{"formula": "In₃YSb₂S₆", "sg": "Cm, no. 8", "xc": "MACE-MPA-0 (machine-learned potential)", "V/N [A^3/atom]": 26.4}
{"formula": "YZrPt", "sg": "P4/nmm", "xc": "r²SCAN", "V/N [A^3/atom]": 24.3}
{"formula": "AgGaSTe", "sg": "Cc, no. 9", "xc": "BLYP", "V/N [A^3/atom]": 28.5}
{"formula": "Sr₂AgAuO₄", "sg": "C2/m, no. 12", "xc": "vdW-DF", "V/N [A^3/atom]": 16.8}
{"formula": "Cd₂OS", "sg": "P3m1, no. 156", "case": "under an applied pressure of 1.5 GPa", "xc": "r²SCAN", "V/N [A^3/atom]": 20.1}
{"formula": "AuBGeO₄", "sg": "I4̄, no. 82", "xc": "HSE06", "V/N [A^3/atom]": 12.1}
{"formula": "CaYSbS", "sg": "R3m, no. 160", "xc": "PBEsol", "V/N [A^3/atom]": 25.6}
{"formula": "Ta4CuAl3", "sg": "P3m1", "xc": "r²SCAN", "V/N [A^3/atom]": 16.6}
{"formula": "InAl3N2As2", "sg": "P3m1", "case": "at 20 GPa", "xc": "rev-vdW-DF2", "V/N [A^3/atom]": 15.2}
{"formula": "Sc4Bi2AsTe", "sg": "Cmmm", "xc": "SG4", "V/N [A^3/atom]": 24.1}
{"formula": "Ti₃Co₂Ir₃", "sg": "P6̄2m, no. 189", "case": "ε_[0001] = -2.4%, uniaxial", "xc": "r2SCAN+SOC", "V/N [A^3/atom]": 13.5}
{"formula": "SnPbGe₄", "sg": "Imm2, no. 44", "xc": "PET-OMAD-S (machine-learned potential)", "V/N [A^3/atom]": 27.3}
{"formula": "Li2CdThTe4", "sg": "P2/m", "xc": "HSE06", "V/N [A^3/atom]": 29.0}
{"formula": "HfZr₄S₃Se₇", "sg": "P3m1, no. 156", "case": "ε_[112̄0] = +2%, uniaxial", "xc": "r2SCAN+rVV10", "V/N [A^3/atom]": 25.0}
{"formula": "Ta2Pd", "sg": "P4/nmm", "xc": "optB88-vdW", "V/N [A^3/atom]": 17.1}
{"formula": "Ge3Si3C2", "sg": "R3m", "xc": "PBEsol", "V/N [A^3/atom]": 15.7}